With DFT-LDA, we obtain for trigonal ordered Ge₀.₅Sn₂.₅C (space group P3m1) an electronic DOS in a window of about ±0.2 eV centered on the Fermi energy of 0.354 states/eV per atom.
With DFT-LDA, we obtain for rhombohedral FrRuCl₆ (space group R3̄) (remark: not the ground state; doubtful: it includes the strain energy of another functional's geometry) a ΔH_f of -1.03 eV per atom.
With r2SCAN meta-GGA, we obtain for orthorhombic Hf₂TaIrO₈ (space group Cmm2) a volume of 12.0 Å³ per atom.
Calculations on rhombohedral ordered GeS₀.₁₂₅Se₀.₃₇₅Te₀.₅ (space group R3̄m) with PET-MAD-S 1.6 (machine-learned potential) yield an isotropic shear modulus μ (Hill approximation) of 36.74 GPa, an E_VRH of 90.20 GPa, an elastic modulus C11 of 102.4 GPa, an elastic modulus C12 of 26.98 GPa, an elastic modulus C13 of 38.28 GPa and an elastic modulus C33 of 85.04 GPa.
With r2SCAN meta-GGA, we obtain for Cd2AgAlTe4 (space group I-42m) a ΔH_f of -0.50 eV per atom.
Calculations on trigonal CaCu₂S₂ (space group P3̄m1) with PBEsol+D3 yield a computed direct band gap of 1.311 eV.
With r2SCAN+rVV10, we obtain for 2H-stannic sulfide a volume of 23.0 Å³ per atom.
With r2SCAN meta-GGA, we obtain for triclinic Cu₃As₂O₈ (space group P1̄) (remark: not the ground state) a unit cell dimension a of 5.042 Å, a lattice parameter b of 5.482 Å, a c-axis length of 6.347 Å, a mass density of 5.053 g/cm3 and an average nearest-neighbor distance ⟨d_NN⟩ of 1.743 Å. In the lab, Cu3As2O8 (lammerite, P21/c) shows a density of 5.18 g/cm³.
With MACE-MPA-0 (machine-learned potential), we obtain for trigonal Mg₂CdZn₃O₆ (space group P3m1) an isotropic shear modulus μ (Hill approximation) of 64.75 GPa, an E_VRH of 170.8 GPa, an elastic modulus C11 of 255.2 GPa, an elastic modulus C12 of 111.9 GPa, an elastic modulus C13 of 100.5 GPa and an elastic modulus C33 of 280.5 GPa.
Calculations on hexagonal vanadium(IV) sulfide (VS₂) (space group P6₃mc) with rVV10 (remark: not the ground state; doubtful) yield a lowest optical phonon frequency at Γ (imaginary shown as negative) of 28.90 cm⁻¹.
With SevenNet-0 (machine-learned potential), we obtain for tetragonal CrRh₄ (space group I4/m) (uniaxial [100] strain of -0.5%) a lowest optical phonon frequency at Γ (imaginary shown as negative) of 107.5 cm⁻¹.
With DFT (PBEsol), we obtain for triclinic InBi₂AsTa₄O₁₆ (space group P1) an isotropic shear modulus μ (Hill approximation) of 61.17 GPa, an E_VRH of 156.3 GPa, a maximum zone-centre vibrational frequency of the computational cell of 889.6 cm⁻¹, a mixing enthalpy with respect to P1̄ InBiTa₂O₈ and P1̄ BiAsTa₂O₈ of 5.862 meV/atom, a Poisson's ratio (Hill) of 0.278 and a longitudinal wave velocity of the polycrystalline aggregate of 4.815 km s⁻¹.